Calculated properties

ωB97X-D3(BJ) gives the precursor complex in the gas-phase ligand metathesis of TiH3F with AlH3 giving TiH4 and AlH2F (spin multiplicity 1) a distance between the Ti and F atoms whose bond is broken in the reaction of 1.74 Å, a MBO(Ti–F) for the bond broken during the reaction of 1.00, a distance between the Al and H atoms whose bond is broken in the reaction of 1.71 Å, a MBO(Al–H) for the bond broken during the reaction of 0.47, a r_Ti–H (bond formed during the reaction) of 1.83 Å and a bond order (Mayer) of the Ti–H bond formed on going from reactants to products of 0.49.